[r2SCAN] hexagonal WRh3 (P63/mmc, No. 194): plasma energy = 4.53 eV, root mean square (RMS) electron velocity on the Fermi surface = 3.80 ×10⁵ m/s, ρ0λ product = 10.2 ×10⁻¹⁶ Ω m², ωp,min = 4.32 eV, maximum plasma frequency = 4.92 eV, best-axis ρλ = 8.27 ×10⁻¹⁶ Ω m²
[r2SCAN] orthorhombic Ti4V3Mn5 (Amm2, No. 38): plasma energy = 2.08 eV, root mean square (RMS) electron velocity on the Fermi surface = 2.27 ×10⁵ m/s, ρ0λ product = 27.9 ×10⁻¹⁶ Ω m², ωp,min = 2.03 eV, maximum plasma frequency = 2.16 eV, best-axis ρλ = 26.4 ×10⁻¹⁶ Ω m²
[r2SCAN] orthorhombic Sc3PtZn (Cmcm, No. 63): plasma energy = 2.81 eV, root mean square (RMS) electron velocity on the Fermi surface = 3.02 ×10⁵ m/s, ρ0λ product = 20.5 ×10⁻¹⁶ Ω m², ωp,min = 1.67 eV, maximum plasma frequency = 3.32 eV, best-axis ρλ = 15.1 ×10⁻¹⁶ Ω m²
[r2SCAN] orthorhombic Mg8AgAl2 (Immm, No. 71): plasma energy = 5.41 eV, root mean square (RMS) electron velocity on the Fermi surface = 8.41 ×10⁵ m/s, ρ0λ product = 15.0 ×10⁻¹⁶ Ω m², ωp,min = 5.10 eV, maximum plasma frequency = 5.82 eV, best-axis ρλ = 13.2 ×10⁻¹⁶ Ω m²
[r²SCAN+rVV10] monoclinic Ni5PdTe12 (C2/m, No. 12): plasma energy = 3.12 eV, root mean square (RMS) electron velocity on the Fermi surface = 4.47 ×10⁵ m/s, ρ0λ product = 24.6 ×10⁻¹⁶ Ω m², ωp,min = 2.91 eV, maximum plasma frequency = 3.28 eV, best-axis ρλ = 22.7 ×10⁻¹⁶ Ω m²
[r2SCAN] SrAl2Sn2 (I4/mmm): plasma energy = 6.40 eV, root mean square (RMS) electron velocity on the Fermi surface = 11.4 ×10⁵ m/s, ρ0λ product = 14.8 ×10⁻¹⁶ Ω m², ωp,min = 2.31 eV, maximum plasma frequency = 7.66 eV, best-axis ρλ = 10.6 ×10⁻¹⁶ Ω m²
[r2SCAN] tetragonal Ni5Ga2Si (I4/mmm, No. 139): plasma energy = 4.04 eV, root mean square (RMS) electron velocity on the Fermi surface = 4.18 ×10⁵ m/s, ρ0λ product = 13.3 ×10⁻¹⁶ Ω m², ωp,min = 3.87 eV, maximum plasma frequency = 4.37 eV, best-axis ρλ = 12.8 ×10⁻¹⁶ Ω m²
[r2SCAN] cubic GaRh2Se4 (Fd-3m, No. 227): plasma energy = 1.67 eV, root mean square (RMS) electron velocity on the Fermi surface = 3.64 ×10⁵ m/s, ρ0λ product = 66.3 ×10⁻¹⁶ Ω m²